{"compound": "Bi4As3", "space_group": "R-3m", "method": "r²SCAN+rVV10", "spectral reflectance R(λ) at 450 nm [%]": 86, "spectral reflectance R(λ) at 550 nm [%]": 86, "spectral reflectance R(λ) at 633 nm [%]": 86, "spectral reflectance R(λ) at 650 nm [%]": 86}
{"compound": "Sr4RhTi3O12", "space_group": "#12", "method": "HSE", "maximum absolute local magnetic moment on Rh (atomic-sphere integration) [μ_B]": 0.55}
{"compound": "CeIrAlH2", "space_group": "#194", "method": "r²SCAN", "plasma energy ħω_p [eV]": 2.89, "RMS Fermi velocity [×10⁵ m/s]": 3.30, "electrical resistivity times electron MFP [×10⁻¹⁶ Ω m²]": 20.8, "min. plasma freq. [eV]": 2.50, "ωp,max [eV]": 3.06, "resistivity–mean free path product along the best axis [×10⁻¹⁶ Ω m²]": 18.8}
{"compound": "Rb3Y2(BO3)3", "space_group": "Pna21", "method": "r²SCAN", "mean Bader effective charge QB of Rb [e]": 0.86, "mean Bader effective charge QB of Y [e]": 2.28, "mean Bader effective charge QB of B [e]": 2.39, "mean Bader effective charge QB of O [e]": -1.59}
{"compound": "CuPtPS2", "space_group": "#36", "method": "r²SCAN", "electron band mass [mₑ]": 0.51}
{"compound": "AmMg3P3", "space_group": "P63/mmc", "method": "r²SCAN", "formation energy from the elements [eV/atom]": -0.95}
{"compound": "magnesium dititanate", "space_group": "#4", "method": "r²SCAN", "energy above the convex hull [meV per atom]": 0.0, "E_coh per atom [eV/atom]": 6.43, "density ρ [g/cc]": 3.66, "expt.": "MgTi2O5 (Cmcm): density 3.66 g/cm³"}
{"compound": "Tl2HfW3O12", "space_group": "#166", "method": "r²SCAN + SOC", "spin-orbit-induced spin splitting in the valence band [meV]": 0.00, "valence-band linear Rashba/Dresselhaus spin-splitting coefficient [eV Å]": 0.00, "SOC-induced conduction-band spin splitting [meV]": 0.00, "conduction-band spin-splitting constant α [eV Å]": 0.00}
{"compound": "Ag2HgSiTe2Se2", "space_group": "#5", "method": "r²SCAN+rVV10", "hole effective mass at 6° from the c* axis [mₑ]": 0.61, "hole mass along the b-axis [mₑ]": 0.64, "mh* (6° from a) [mₑ]": 1.4}
{"compound": "SrPtAsO6", "space_group": "#149", "method": "r²SCAN", "formation energy from the elements [eV/atom]": -1.54}
{"compound": "AgPd2S3", "space_group": "#164", "method": "HSE", "calculated Eg^dir [eV]": 0.78, "calculated E_gap with SO coupling [eV]": 0.53, "calculated smallest direct gap including spin–orbit coupling (SOC) [eV]": 0.78}
{"compound": "Pt12CuIn3", "space_group": "#123", "method": "r²SCAN", "plasma energy ħω_p [eV]": 4.03, "RMS Fermi velocity [×10⁵ m/s]": 3.12, "electrical resistivity times electron MFP [×10⁻¹⁶ Ω m²]": 10.5, "min. plasma freq. [eV]": 3.24, "ωp,max [eV]": 4.38, "resistivity–mean free path product along the best axis [×10⁻¹⁶ Ω m²]": 9.06}
{"compound": "NiIrPt6", "space_group": "I4/mmm", "method": "r²SCAN", "plasma energy ħω_p [eV]": 5.37, "RMS Fermi velocity [×10⁵ m/s]": 3.79, "electrical resistivity times electron MFP [×10⁻¹⁶ Ω m²]": 7.39, "min. plasma freq. [eV]": 4.58, "ωp,max [eV]": 5.72, "resistivity–mean free path product along the best axis [×10⁻¹⁶ Ω m²]": 6.59}
{"compound": "Ba4Au3In", "space_group": "#25", "method": "r²SCAN", "width of the photon-energy range with hyperbolic dispersion [eV]": 0.00, "average interband ε₂ between 800 and 2500 nm": 27}
{"compound": "Ba2Sr3Sn4", "space_group": "P21/c", "system": "119Sn Mössbauer spectrum", "method": "r²SCAN", "average isomer shift relative to CaSnO3 or SnO2 [mm/s]": 2.00}
{"compound": "AgAlP2S6", "space_group": "#43", "method": "r²SCAN shifted to the HSE06 gap", "optical absorption edge at 1 μm⁻¹ (direct transitions only) [eV]": 3.46, "calculated absorption onset energy minus bandgap [eV]": 0.30, "optical absorption edge at 10 μm⁻¹ (direct transitions only) [eV]": 4.17, "absorption coefficient at 589 nm from direct transitions [per μm]": 0.00, "limiting efficiency of a 0.5-micrometre-thick solar cell based on the direct absorption spectrum [%]": 1.5}